DFT results

r²SCAN run on Pd4ZnIn3 in P4/mmm finished: 4d-projected electron count per Pd site in the occupied bands = 9.4, palladium 4d band centre (filled states only, Fermi level at zero) = -3.33 eV, 3d-projected electron count per Zn site in the occupied bands = 10, zinc 3d band centre (filled states only, Fermi level at zero) = -7.46 eV, 5s-projected electron count per In site in the occupied bands = 1.0, indium 5s band centre (filled states only, Fermi level at zero) = -6.84 eV
r²SCAN run on Ti8C3N in P63mc finished: 3d-projected electron count per Ti site in the occupied bands = 2.8, titanium 3d band centre (filled states only, Fermi level at zero) = -2.06 eV, 2p-projected electron count per C site in the occupied bands = 3.4, carbon 2p band centre (filled states only, Fermi level at zero) = -3.62 eV, 2p-projected electron count per N site in the occupied bands = 4.2, nitrogen 2p band centre (filled states only, Fermi level at zero) = -5.24 eV
r2SCAN+rVV10 run on KBiCdBr6 in P-31c finished: 3p-projected electron count per K site in the occupied bands = 6.0, potassium 3p band centre (filled states only, valence band top at zero) = -11.88 eV, 6s-projected electron count per Bi site in the occupied bands = 2.0, bismuth 6s band centre (filled states only, valence band top at zero) = -9.09 eV, 6p-projected electron count per Bi site in the occupied bands = 2.0, 4d-projected electron count per Cd site in the occupied bands = 10
r2SCAN+rVV10 run on BaAg6Te4 in Cm finished: 5p-projected electron count per Te site in the occupied bands = 4.9, tellurium 5p band centre (filled states only, valence band top at zero) = -2.76 eV